Relaxed structures from a DFT study of P substituting for Mo at the coincidence interface of tetragonal MoSi2(110) with β-Si3N4(0001)

They can include metastable forms and reference structures, such as a clean host or a free molecule. Learned potentials proposed many of the starting structures, and made any amorphous part.

A slab (Mo17N32PSi60), relaxed in r2SCAN with the first 23 atoms held:
110
Lattice="6.7653 3.9183 0 -6.7868 3.9183 0 0 0 36.77" pbc="T T F"
N -0.237 2.461 15.292
N -4.623 2.764 15.269
Si 3.913 4.116 15.349
N -2.154 6.42 15.278
Si 1.504 2.248 15.356
Si 1.093 5.274 15.412
N 2.167 3.876 15.477
N 2.047 1.276 16.677
Si -4.085 3.576 16.692
N 4.467 5.071 16.654
Si -1.153 2.476 16.771
N -2.33 3.887 16.775
N 0.05 5.395 16.824
Si -1.728 5.633 16.766
Si 1.743 1.267 18.424
Si 4.189 4.919 18.395
Si -0.14 4.968 18.615
Si -2.494 3.752 18.793
Mo 1.912 6.416 18.927
Mo -0.333 2.449 19.139
Si 2.005 3.74 19.099
Si 6.443 3.812 19.066
Mo -2.563 6.351 19.054
P -0.838 6.161 5.389
N 2.116 3.841 6.45
N -0.334 2.385 6.683
N -4.648 2.763 6.718
Si 0.991 5.485 6.696
N -1.983 6.43 6.712
Si 1.254 2.404 6.91
Si 3.749 3.862 6.941
Si -1.318 2.421 8.037
Si -4.136 3.64 8.028
N -2.371 3.852 8.045
N 2.01 1.43 8.111
N 4.357 4.892 8.132
N 0.105 5.247 8.197
Si -1.626 5.419 8.164
N -0.345 2.372 9.547
N 2.155 3.856 9.543
Si 1.424 2.232 9.592
N -4.634 2.854 9.561
Si 3.914 4.034 9.624
Si 1.126 5.321 9.594
N -2.125 6.346 9.576
N 1.935 1.381 11.014
Si -1.309 2.435 11.001
Si -4.116 3.681 10.995
N -2.351 3.866 11
N 4.425 4.906 11.02
N 0.134 5.311 11.037
Si -1.631 5.48 11.026
N -0.312 2.42 12.436
N -4.623 2.832 12.437
N -2.113 6.363 12.447
Si 1.452 2.247 12.464
N 2.168 3.869 12.48
Si 3.93 4.057 12.474
Si 1.119 5.302 12.489
N 1.957 1.382 13.886
Si -1.287 2.448 13.896
Si -4.111 3.677 13.875
N -2.347 3.876 13.927
N 4.435 4.932 13.881
N 0.124 5.307 13.929
Si -1.637 5.502 13.898
Si -3.728 3.095 21.123
Si 3.068 1.778 21.208
Si 5.296 3.091 21.205
Si 0.799 5.724 21.203
Mo 0.808 0.473 21.289
Si -1.467 1.789 21.251
Si 0.804 3.096 21.254
Mo -1.461 4.402 21.275
Mo 3.046 4.419 21.295
Si 1.932 1.136 23.492
Mo -0.325 2.438 23.524
Mo 4.186 2.449 23.517
Si -2.578 3.759 23.455
Si 1.942 3.761 23.469
Si 6.458 3.756 23.463
Si -0.345 5.05 23.478
Si 4.177 5.055 23.504
Mo 1.925 6.367 23.525
Si -1.448 1.806 25.746
Si 3.078 1.789 25.741
Si 0.795 3.104 25.744
Si 5.321 3.086 25.739
Mo 0.808 0.492 25.775
Si -3.719 3.097 25.765
Mo -1.457 4.406 25.756
Mo 3.062 4.4 25.777
Si 0.802 5.715 25.766
Si 1.919 1.133 28.019
Mo -0.333 2.463 28.003
Si 1.951 3.759 28.024
Si 6.464 3.766 28.023
Si 4.172 5.044 28.021
Mo -2.583 6.347 28.002
Si -2.556 3.77 28.067
Si -0.36 5.04 28.059
Mo 1.925 6.364 28.05
Mo 0.782 0.539 30.185
Si -1.433 1.766 30.217
Si 3.052 1.822 30.212
Si 0.817 3.069 30.214
Si 5.303 3.124 30.217
Mo 3.089 4.352 30.185
Si -3.779 3.059 30.328
Si 0.865 5.752 30.328

A slab (Mo17N32PSi60), relaxed in r2SCAN with the first 23 atoms held:
110
Lattice="6.7653 3.9183 0 -6.7868 3.9183 0 0 0 36.77" pbc="T T F"
N -0.237 2.461 15.292
N -4.623 2.764 15.269
Si 3.913 4.116 15.349
N -2.154 6.42 15.278
Si 1.504 2.248 15.356
Si 1.093 5.274 15.412
N 2.167 3.876 15.477
N 2.047 1.276 16.677
Si -4.085 3.576 16.692
N 4.467 5.071 16.654
Si -1.153 2.476 16.771
N -2.33 3.887 16.775
N 0.05 5.395 16.824
Si -1.728 5.633 16.766
Si 1.743 1.267 18.424
Si 4.189 4.919 18.395
Si -0.14 4.968 18.615
Si -2.494 3.752 18.793
Mo 1.912 6.416 18.927
Mo -0.333 2.449 19.139
Si 2.005 3.74 19.099
Si 6.443 3.812 19.066
Mo -2.563 6.351 19.054
P 2.72 4.07 5.013
N 2.619 2.863 6.249
Si 4.109 3.818 6.649
N -0.159 2.077 6.736
N -5.154 3.648 6.748
N -1.401 6.553 6.748
Si 1.422 1.678 6.866
Si 0.274 6.615 7.031
N -2.291 3.808 7.924
Si -1.223 2.312 7.985
N 4.346 4.859 8.058
Si -1.571 5.395 8.137
Si -4.04 3.748 8.18
N 0.206 5.382 8.193
N 2.188 1.434 8.393
N -0.317 2.388 9.543
Si 3.936 4.024 9.543
N -2.085 6.328 9.54
N -4.546 2.817 9.567
N 2.184 3.868 9.578
Si 1.206 5.299 9.607
Si 1.459 2.275 9.659
Si -1.298 2.422 10.984
Si -4.092 3.699 11.025
N -2.331 3.873 10.976
N 4.447 4.887 10.979
N 0.167 5.318 11.019
Si -1.601 5.488 11.007
N 1.935 1.379 11.075
N -0.314 2.427 12.437
N -4.605 2.826 12.441
Si 3.943 4.057 12.447
N -2.094 6.363 12.431
Si 1.451 2.247 12.494
N 2.178 3.866 12.491
Si 1.134 5.296 12.491
N 1.958 1.378 13.904
Si -1.289 2.447 13.893
Si -4.106 3.677 13.883
N -2.345 3.88 13.923
N 4.438 4.928 13.871
N 0.128 5.309 13.924
Si -1.633 5.506 13.892
Si -3.728 3.095 21.123
Si 3.068 1.778 21.208
Si 5.296 3.091 21.205
Si 0.799 5.724 21.203
Mo 0.808 0.473 21.289
Si -1.467 1.789 21.251
Si 0.804 3.096 21.254
Mo -1.461 4.402 21.275
Mo 3.046 4.419 21.295
Si 1.932 1.135 23.492
Mo -0.325 2.438 23.524
Mo 4.186 2.449 23.517
Si -2.578 3.758 23.455
Si 1.942 3.761 23.469
Si 6.458 3.756 23.463
Si -0.345 5.05 23.479
Si 4.177 5.055 23.504
Mo 1.925 6.366 23.525
Si -1.448 1.805 25.746
Si 3.078 1.789 25.741
Si 0.795 3.104 25.744
Si 5.321 3.086 25.739
Mo 0.808 0.492 25.775
Si -3.719 3.097 25.765
Mo -1.457 4.405 25.756
Mo 3.062 4.4 25.777
Si 0.802 5.715 25.765
Si 1.92 1.132 28.02
Mo -0.333 2.462 28.004
Si 1.951 3.758 28.024
Si 6.464 3.765 28.023
Si 4.172 5.044 28.021
Mo -2.583 6.347 28.003
Si -2.555 3.77 28.066
Si -0.36 5.04 28.058
Mo 1.925 6.364 28.05
Mo 0.782 0.539 30.185
Si -1.433 1.766 30.218
Si 3.052 1.822 30.212
Si 0.817 3.069 30.215
Si 5.303 3.123 30.217
Mo 3.089 4.352 30.186
Si -3.779 3.059 30.329
Si 0.866 5.752 30.329

A slab (Mo18N32Si60), relaxed in r2SCAN with the first 23 atoms held:
110
Lattice="6.7653 3.9183 0 -6.7868 3.9183 0 0 0 36.77" pbc="T T F"
N -0.237 2.461 15.292
N -4.623 2.764 15.269
Si 3.913 4.116 15.349
N -2.154 6.42 15.278
Si 1.504 2.248 15.356
Si 1.093 5.274 15.412
N 2.167 3.876 15.477
N 2.047 1.276 16.677
Si -4.085 3.576 16.692
N 4.467 5.071 16.654
Si -1.153 2.476 16.771
N -2.33 3.887 16.775
N 0.05 5.395 16.824
Si -1.728 5.633 16.766
Si 1.743 1.267 18.424
Si 4.189 4.919 18.395
Si -0.14 4.968 18.615
Si -2.494 3.752 18.793
Mo 1.912 6.416 18.927
Mo -0.333 2.449 19.139
Si 2.005 3.74 19.099
Si 6.443 3.812 19.066
Mo -2.563 6.351 19.054
N 2.689 3.297 6.263
N -0.125 2.4 6.735
N -5.043 3.141 6.714
Si 4.137 3.711 6.833
N -1.388 6.486 6.763
Si 1.491 2.366 6.898
Si 0.305 6.395 7.062
Si -1.217 2.395 7.993
N -2.378 3.793 7.957
Si -4.165 3.689 8.055
N 4.451 4.866 8.067
N 2.071 1.424 8.245
Si -1.643 5.34 8.184
N 0.096 5.246 8.285
Si 1.446 2.238 9.621
N -0.323 2.399 9.559
N -4.604 2.822 9.561
N 2.183 3.853 9.558
Si 3.934 4.037 9.56
Si 1.171 5.28 9.625
N -2.14 6.322 9.563
N 1.932 1.369 11.048
Si -1.302 2.428 10.987
Si -4.109 3.678 10.996
N -2.344 3.865 10.99
N 4.439 4.893 10.991
Si -1.621 5.479 11.018
N 0.147 5.305 11.052
N -0.314 2.419 12.44
N -4.612 2.824 12.442
N -2.105 6.362 12.443
Si 1.451 2.241 12.474
N 2.172 3.864 12.492
Si 3.935 4.056 12.451
Si 1.126 5.296 12.497
N 1.957 1.379 13.9
Si -1.289 2.444 13.889
Si -4.107 3.677 13.872
N -2.345 3.877 13.932
N 4.434 4.928 13.877
N 0.125 5.307 13.937
Si -1.634 5.502 13.892
Si -3.727 3.094 21.124
Si 5.297 3.089 21.207
Si -3.718 5.695 21.209
Si 0.799 5.722 21.201
Mo 0.808 0.473 21.291
Si -1.466 1.788 21.253
Si 0.806 3.095 21.254
Mo -1.461 4.4 21.274
Mo 3.048 4.416 21.296
Si 1.935 1.135 23.497
Mo -0.325 2.44 23.528
Mo 4.189 2.444 23.522
Si -2.577 3.756 23.455
Si 1.943 3.759 23.473
Si 6.459 3.753 23.468
Si -0.343 5.049 23.478
Si 4.18 5.054 23.509
Mo 1.926 6.365 23.515
Si -3.718 3.095 25.745
Si 0.804 5.714 25.747
Mo 0.812 0.485 25.767
Si -1.443 1.796 25.76
Si 3.075 1.794 25.755
Si 0.801 3.095 25.758
Si 5.319 3.092 25.753
Mo -1.456 4.404 25.764
Mo 3.06 4.403 25.769
Si 1.925 1.128 28.037
Mo -0.322 2.444 28.009
Mo 4.196 2.443 28.008
Si -2.568 3.759 28.037
Si 1.949 3.759 28.041
Si 6.467 3.759 28.039
Si -0.345 5.046 28.035
Si 4.172 5.047 28.038
Mo 1.926 6.362 28.006
Mo 0.813 0.484 30.199
Mo -1.457 4.403 30.199
Mo 3.06 4.403 30.2
Si -1.427 1.811 30.274
Si 3.09 1.81 30.273
Si -3.735 3.076 30.272
Si 0.782 3.076 30.275
Si 5.3 3.076 30.274
Si 0.821 5.729 30.27

A slab (Mo17N32PSi60), relaxed in r2SCAN with the first 23 atoms held:
110
Lattice="6.7653 3.9183 0 -6.7868 3.9183 0 0 0 36.77" pbc="T T F"
N -0.237 2.461 15.292
N -4.623 2.764 15.269
Si 3.913 4.116 15.349
N -2.154 6.42 15.278
Si 1.504 2.248 15.356
Si 1.093 5.274 15.412
N 2.167 3.876 15.477
N 2.047 1.276 16.677
Si -4.085 3.576 16.692
N 4.467 5.071 16.654
Si -1.153 2.476 16.771
N -2.33 3.887 16.775
N 0.05 5.395 16.824
Si -1.728 5.633 16.766
Si 1.743 1.267 18.424
Si 4.189 4.919 18.395
Si -0.14 4.968 18.615
Si -2.494 3.752 18.793
Mo 1.912 6.416 18.927
Mo -0.333 2.449 19.139
Si 2.005 3.74 19.099
Si 6.443 3.812 19.066
Mo -2.563 6.351 19.054
P -5.096 3.87 5.408
N 2.233 3.651 6.401
Si 1.518 1.898 6.621
N -4.605 2.937 6.649
N -2.121 6.337 6.708
N -0.046 2.752 6.898
Si 3.862 3.796 6.897
Si 0.81 4.209 7.116
Si -1.291 2.472 8.118
Si -4.075 3.653 8.112
N -2.328 3.859 8.076
N 4.422 4.939 8.068
Si -1.677 5.504 8.083
N 1.977 1.323 8.194
N 0.099 5.269 8.189
N 2.151 3.865 9.429
Si 1.434 2.206 9.578
N -0.33 2.373 9.584
N -4.589 2.816 9.57
Si 3.95 4.052 9.575
Si 1.139 5.339 9.609
N -2.098 6.368 9.571
N 1.943 1.384 11.016
Si -1.31 2.437 11.026
Si -4.101 3.688 11.016
N -2.343 3.875 10.995
N 4.414 4.913 10.997
N 0.144 5.32 11.026
Si -1.625 5.494 11.017
N -0.312 2.418 12.444
N -4.62 2.834 12.437
N 2.168 3.869 12.443
N -2.105 6.368 12.438
Si 1.452 2.245 12.468
Si 3.932 4.056 12.463
Si 1.125 5.305 12.493
N 1.96 1.385 13.881
Si -1.29 2.448 13.909
Si -4.109 3.678 13.887
N -2.346 3.878 13.917
N 4.43 4.932 13.868
N 0.126 5.306 13.918
Si -1.637 5.505 13.902
Si -3.729 3.095 21.123
Si 3.068 1.779 21.209
Si 5.295 3.092 21.205
Si 0.798 5.725 21.204
Mo 0.807 0.474 21.288
Si -1.468 1.79 21.252
Si 0.803 3.097 21.255
Mo -1.462 4.402 21.275
Mo 3.045 4.419 21.294
Si 1.931 1.136 23.492
Mo -0.326 2.438 23.524
Mo 4.185 2.45 23.517
Si -2.579 3.759 23.455
Si 1.941 3.762 23.469
Si 6.457 3.757 23.463
Si -0.347 5.051 23.479
Si 4.176 5.055 23.505
Mo 1.924 6.367 23.525
Si -1.449 1.806 25.746
Si 3.078 1.79 25.741
Si 0.794 3.105 25.744
Si 5.32 3.087 25.739
Mo 0.807 0.493 25.775
Si -3.72 3.098 25.765
Mo -1.458 4.406 25.756
Mo 3.061 4.401 25.777
Si 0.801 5.716 25.766
Si 1.919 1.133 28.02
Mo -0.334 2.463 28.004
Si 1.95 3.76 28.024
Si 6.463 3.766 28.023
Si 4.171 5.045 28.022
Mo -2.584 6.348 28.003
Si -2.556 3.771 28.067
Si -0.361 5.041 28.059
Mo 1.924 6.365 28.051
Mo 0.781 0.54 30.185
Si -1.434 1.767 30.218
Si 3.051 1.823 30.213
Si 0.816 3.07 30.215
Si 5.302 3.125 30.218
Mo 3.087 4.353 30.186
Si -3.78 3.059 30.329
Si 0.864 5.753 30.329
